Simulation summary

compound, case, functional, remark, result
Pt in place of one Al atom 2.1 Å below the Al/Ru-terminated RuAl(110) surface, -, rev-vdW-DF2, -, perpendicular height of platinum measured from the outermost atoms of the clean surface -2.04 angstrom; Δr(Pt) relative to the lattice site 0.08 angstrom; distance between Pt and the closest Ru atom 2.62 angstrom; distance between Pt and the closest Al atom 2.89 angstrom; Bader charge on Pt -0.62 e; largest host-lattice atomic displacement u_max 0.14 angstrom
Pt_Mo in Mo(100) (site depth 4.6 Å), -, rev-vdW-DF2, -, perpendicular height of platinum measured from the outermost atoms of the clean surface -4.62 angstrom; Δr(Pt) relative to the lattice site 0.02 angstrom; distance between Pt and the closest Mo atom 2.77 angstrom; Bader charge on Pt -1.22 e; largest host-lattice atomic displacement u_max 0.08 angstrom
substitutional Pt at the Si site 2.6 Å below the Si-terminated (011) surface of MnP-type RhSi, axes b < a < c, rev-vdW-DF2, -, perpendicular height of platinum measured from the outermost atoms of the clean surface -2.27 angstrom; Δr(Pt) relative to the lattice site 0.32 angstrom; distance between Pt and the closest Si atom 2.46 angstrom; distance between Pt and the closest Rh atom 2.63 angstrom; Bader charge on Pt -0.66 e; largest host-lattice atomic displacement u_max 0.58 angstrom
Si/Ti-terminated C54-TiSi₂(131) with one Si atom 4.6 Å below the surface replaced by Pt, axes a < b < c, rev-vdW-DF2, -, perpendicular height of platinum measured from the outermost atoms of the clean surface -4.51 angstrom; Δr(Pt) relative to the lattice site 0.08 angstrom; distance between Pt and the closest Si atom 2.53 angstrom; distance between Pt and the closest Ti atom 2.61 angstrom; Bader charge on Pt -1.34 e; largest host-lattice atomic displacement u_max 0.11 angstrom
Pt_Si defect 3.5 Å beneath the Ni-terminated (100) surface of δ-Ni₂Si, axes b < a < c, rev-vdW-DF2, -, perpendicular height of platinum measured from the outermost atoms of the clean surface -3.74 angstrom; Δr(Pt) relative to the lattice site 0.22 angstrom; distance between Pt and the closest Ni atom 2.43 angstrom; distance between Pt and the closest Si atom 2.65 angstrom; Bader charge on Pt -0.61 e; largest host-lattice atomic displacement u_max 0.33 angstrom
Pt_Cu in Cu(110) (site depth 2.5 Å), -, rev-vdW-DF2, "run without spin, though it may be magnetic", perpendicular height of platinum measured from the outermost atoms of the clean surface -2.44 angstrom; Δr(Pt) relative to the lattice site 0.03 angstrom; distance between Pt and the closest Cu atom 2.55 angstrom; Bader charge on Pt -0.62 e; largest host-lattice atomic displacement u_max 0.11 angstrom
Pt in place of one Si atom 4.4 Å below the Co/Si-terminated CoSi(100) surface, -, rev-vdW-DF2, -, perpendicular height of platinum measured from the outermost atoms of the clean surface -4.35 angstrom; Δr(Pt) relative to the lattice site 0.07 angstrom; distance between Pt and the closest Co atom 2.52 angstrom; distance between Pt and the closest Si atom 2.62 angstrom; Bader charge on Pt -0.82 e; largest host-lattice atomic displacement u_max 0.30 angstrom
substitutional Pt on one Si site 5.3 Å below the Si-terminated ZrSi₂(021) surface, axes c < a < b, rev-vdW-DF2, -, perpendicular height of platinum measured from the outermost atoms of the clean surface -5.32 angstrom; Δr(Pt) relative to the lattice site 0.04 angstrom; distance between Pt and the closest Si atom 2.55 angstrom; distance between Pt and the closest Zr atom 2.85 angstrom; Bader charge on Pt -1.25 e; largest host-lattice atomic displacement u_max 0.10 angstrom
substitutional Pt atom in the topmost atomic layer of the stepped Rh(211) surface, -, rev-vdW-DF2, -, perpendicular height of platinum measured from the outermost atoms of the clean surface 0.05 angstrom; Δr(Pt) relative to the lattice site 0.05 angstrom; distance between Pt and the closest Rh atom 2.67 angstrom; Bader charge on Pt -0.30 e; largest host-lattice atomic displacement u_max 0.02 angstrom
"Pt_Si in CsCl-type RuSi(110) (Ru/Si termination, site depth 2.1 Å)", -, rev-vdW-DF2, -, perpendicular height of platinum measured from the outermost atoms of the clean surface -2.09 angstrom; Δr(Pt) relative to the lattice site 0.01 angstrom; distance between Pt and the closest Ru atom 2.54 angstrom; distance between Pt and the closest Si atom 2.92 angstrom; Bader charge on Pt -0.42 e; largest host-lattice atomic displacement u_max 0.13 angstrom
one Pt atom filling a single W vacancy 3.1 Å beneath the Si-terminated (112) facet of tetragonal-phase WSi₂, -, rev-vdW-DF2, -, perpendicular height of platinum measured from the outermost atoms of the clean surface -3.26 angstrom; Δr(Pt) relative to the lattice site 0.12 angstrom; distance between Pt and the closest Si atom 2.57 angstrom; distance between Pt and the closest W atom 3.13 angstrom; Bader charge on Pt -1.14 e; largest host-lattice atomic displacement u_max 0.26 angstrom
one platinum atom incorporated on the nickel sublattice of NiSi at 0.5 Å below the Ni/Si-terminated (111) face, axes b < a < c, rev-vdW-DF2, -, perpendicular height of platinum measured from the outermost atoms of the clean surface -0.37 angstrom; Δr(Pt) relative to the lattice site 0.17 angstrom; distance between Pt and the closest Si atom 2.39 angstrom; distance between Pt and the closest Ni atom 2.68 angstrom; Bader charge on Pt -1.25 e; largest host-lattice atomic displacement u_max 0.20 angstrom